At the r2SCAN level, tetragonal Ca1 Ga2 Ni1 Ru1 (100) (I4̄m2) (8.3 Å slab) shows a surface energy of 1.57 J/m².

According to MS-B86bl, the (101) surface of CaSc2Pt3 (P4/mmm) (12.4 Å film) (remark: doubtful: it includes the strain energy of another functional's geometry) has a surface energy of 1.57 J/m².

According to r2SCAN+D3(BJ), the (110) surface of NaCaP (F-43m) (19.0 Å film) has a surface energy of 0.81 J/m².

At the PBEsol level, monoclinic S2 Zr5 (001) (C2/c) (12.7 Å slab) shows a surface energy of 1.77 J/m².

At the mBEEF level, tetragonal Ge1 La1 Pd2 Sb1 (110) (P4/nmm) (6.7 Å slab) (remark: doubtful: it includes the strain energy of another functional's geometry) shows a surface energy of 1.12 J/m².

According to PBEsol, the (010) surface of Y6ZnSe5 (C2/m) (12.1 Å film) has a surface energy of 0.99 J/m².

At the PBEsol level, monoclinic Mn1 Pt1 Rh3 (010) (P2₁/m) (5.7 Å slab) (remark: not the ground state) shows a surface energy of 2.61 J/m².

According to PET-OMAD-S (machine-learned potential), tetragonal ordered Ba₀.₈Sr₀.₂Zn (110) (P4/mmm) (5.6 Å slab) has a surface energy of 0.34 J/m².

At the SevenNet-l3i5 (machine-learned potential) level, tetragonal N1 Ti1 V1 (100) (P4/nmm) (7.5 Å slab) shows a surface energy of 2.64 J/m².

According to r2SCAN, monoclinic Ir2 Sn1 Sr2 (010) (C2/c) (9.1 Å slab) has a surface energy of 1.05 J/m².

At the HSE06 level, orthorhombic La1 Sn1 Zr2 (001) (Cmcm) (8.8 Å slab) (remark: doubtful: it includes the strain energy of another functional's geometry) shows a surface energy of 1.44 J/m².

According to HSE06, tetragonal Al4 Cr2 Zr1 (101) (I4/mmm) (3.9 Å slab) (remark: doubtful: it includes the strain energy of another functional's geometry) has a surface energy of 1.67 J/m².

At the MACE-MPA-0 (machine-learned potential) level, tetragonal Mo1 O6 Sn2 (001) (P4₂/mnm) (9.7 Å slab) shows a surface energy of 0.99 J/m².

At the HSE06 level, tetragonal Ni2 Sc1 Ti1 (110) (P4/mmm) (8.5 Å slab) (remark: doubtful: it includes the strain energy of another functional's geometry) shows a surface energy of 1.42 J/m².

At the r2SCAN level, tetragonal Al1 Pb2 Zr5 (101) (I4/mcm) (4.9 Å slab) shows a surface energy of 1.53 J/m².

At the r2SCAN level, tetragonal Al1 La5 Zn4 (101) (P4/mmm) (10.9 Å slab) shows a surface energy of 1.08 J/m².

According to r2SCAN, the (010) surface of Cs2Pb2STe2 (C2/m) (10.5 Å film) has a surface energy of 0.17 J/m².

According to PBEsol, tetragonal Hg2 I4 Rb2 Sn1 (101) (I4/mmm) (18.8 Å slab) has a surface energy of 0.09 J/m².

According to PET-OMat-S (machine-learned potential), the (100) surface of CaNi3Sb2 (C2/m) (14.2 Å film) has a surface energy of 0.96 J/m².

At the PET-OMAD-S (machine-learned potential) level, monoclinic Ag1 Ca1 Ga4 (110) (C2/m) (5.1 Å slab) shows a surface energy of 0.67 J/m².

According to r2SCAN, monoclinic Au3 In2 Pd1 (100) (C2/m) (17.8 Å slab) (remark: doubtful: it includes the strain energy of another functional's geometry) has a surface energy of 0.94 J/m².

According to PET-OMat-S (machine-learned potential), rhombohedral Mn6 Nb7 (101̄1) (R3̄m) (4.2 Å slab) has a surface energy of 2.65 J/m².

At the optB86b-vdW level, monoclinic Be2 Se3 Zn1 (010) (Cc) (16.9 Å slab) (remark: doubtful: it includes the strain energy of another functional's geometry) shows a surface energy of 0.63 J/m².

At the PET-OMat-S (machine-learned potential) level, rhombohedral Cr3 Ge2 V3 (101̄0) (R32) (5.6 Å slab) shows a surface energy of 2.44 J/m².